compound	symmetry	case	functional	remark	result	measured
VMnSe5	P21/m	on the lattice of NbMnSe5	rVV10	-	N(E) within ~0.4 eV of E_F 0.516 states/eV per atom; electron spin polarization in an energy window around E_F 47.19 %; largest single-site spin moment (m_max) 3.161 μB	-
GeSnO₃	R3m	-	r2SCAN meta-GGA	-	elastic constant C33 149.4 GPa; elastic constant C44 49.19 GPa; Poisson's ratio (Voigt–Reuss–Hill average) 0.304; longitudinal wave speed c_L in a polycrystal 5.820 km s⁻¹; shear sound speed (polycrystalline) 3.089 km s⁻¹; elastic-constant Debye temperature T_D 429.6 K	-
K₂Mg₂SbBi	P2₁/m	-	DFT (PBEsol)	-	average volume per atom 32.1 A^3/atom	-
Al₃N₂As	Cmc2₁	biaxial ε_∥ = +2.25%, (001) plane	TM	-	hole effective mass m_h* harmonically averaged over directions 1.040 m0; total energy per atom referenced to zero strain 12.30 meV atom⁻¹; average in-plane normal stress (+ tensile, − compressive) 6.430 GPa	-
CaHfN2	P4/nmm	-	r2SCAN meta-GGA	-	calculated bandgap 2.23 eV	-
Sc2SiO5	Pnma	-	MACE-MPA-0 (machine-learned potential)	-	average volume per atom 13.1 A^3/atom	-
Cd₂HgS₂Te	Cm	at a pressure of 1 GPa	DFT (PBEsol)	-	average volume per atom 27.2 A^3/atom	-
Li2CdSiS2Se2	Cc	-	r2SCAN meta-GGA	-	smallest first-neighbour distance of lithium 2.379 Å; longest Li bond length in the first coordination shell 2.554 Å	-
Ba2Cu6In	P-3m1	-	PET-OMat-S (machine-learned potential)	-	lowest optical phonon frequency at Γ (imaginary shown as negative) 60.00 cm^-1	-
Cu3Ta13	Amm2	on the lattice of Cu3Mo13	DFT (PBEsol)	-	N(E) within ~0.4 eV of E_F 0.756 states/eV per atom	-
WO₃ (tungsten(VI) oxide)	P4/nmm	+2.25% shear deformation between [100] and [001]	HSE06 hybrid DFT	-	calculated bandgap 1.72 eV	WO3 (P21/c): band gap = 2.7 eV (n-type)
C₆H₂₂Cl₄N₂Sn	P1̄	-	r2SCAN meta-GGA	-	calculated E_g^dir 4.966 eV	-
MgZnGa	P6₃/mmc	-	r2SCAN meta-GGA	-	N(E) within ~0.2 eV of E_F 0.296 states/eV per atom	-
Zr6CuBi2	P-62m	-	HSE06 hybrid DFT	-	average volume per atom 22.2 A^3/atom	-
LaNi₄Si	Cmmm	-	MACE-MPA-0 (machine-learned potential)	-	average volume per atom 14.4 A^3/atom	-
ordered Sc₀.₈Ga₀.₂N	I4/m	-	MACE-MPA-0 (machine-learned potential)	-	bulk modulus B_0 196 GPa	-
C₅H₄P₂O₃Se₂	P1̄	-	r2SCAN+D4	doubtful	conduction-band effective mass 3.08 m0	-
C₉H₅N	P1̄	at a pressure of 2 GPa	r2SCAN+D4	-	hole effective mass m_h* harmonically averaged over directions 2.932 m0	-
C₆H₅IN₂	P1̄	at a pressure of 4 GPa	HSE06+D3	-	conduction-band effective mass 1.35 m0	-
NpPd₂Ge₂	I4/mmm	-	DFT (PBEsol)	-	E_f -0.39 eV per atom	-
ordered TlAlSe₁.₅Te₀.₅	Pm	-	DSH	-	calculated bandgap 1.36 eV	-
Na₂NiCrF₇	Imma	biaxial ε_∥ = -1%, (001) plane	DFT (PBEsol)	doubtful	hole effective mass m_h* harmonically averaged over directions 6.045 m0	-
IrSi₄O₁₀	P4/ncc	-	r2SCAN+D3(BJ)	doubtful: two programs disagree under rVV10	largest single-site spin moment (m_max) 1.465 μB	-
KAg3CdC6N6	P312	+1% biaxial strain in the (0001) plane	DFT (PBEsol)	-	hole effective mass m_h* harmonically averaged over directions 0.846 m0; total energy per atom referenced to zero strain -0.002 meV atom⁻¹; average in-plane normal stress (+ tensile, − compressive) 0.109 GPa	-